Calculated properties

IrNiGeSi [Pm] (-1.5% biaxial strain in the (001) plane) was studied in PET-MAD-S 1.6 (machine-learned potential), where its atomic volume equals 14 Å³/atom.